Computed values

B2GP-PLYP-D3(BJ)//ωB97X-D3(BJ) run on reaction W(CF₃)F₅(g) + e⁻ → WF₅⁻(g) + CF₃(g) (remark: not checked against measurements) finished: minimum energy thermochemically required for the reaction at 0 K = -0.53 eV
PBE0-D3(BJ)//ωB97X-D3(BJ) run on the gas-phase ion-pair formation e⁻ + LaBr2(NH2) → LaBr(NH2)⁺ + Br⁻ + e⁻ (remark: not checked against measurements) finished: minimum energy thermochemically required for the reaction at 0 K = 6.83 eV
B2GP-PLYP-D3(BJ)//ωB97X-D3(BJ) run on gas-phase dissociative ionization e⁻ + BH2(OEt) → BH(OEt)⁺ + H + 2 e⁻ (remark: not checked against measurements) finished: minimum energy thermochemically required for the reaction at 0 K = 10.44 eV
r2SCAN-D4//ωB97X-D3(BJ) run on dissociative (e,2e) reaction of gas-phase BF₂(NH₂) leading to neutral BF(NH₂) and the F⁺ ion (remark: not checked against measurements) finished: minimum energy thermochemically required for the reaction at 0 K = 24.64 eV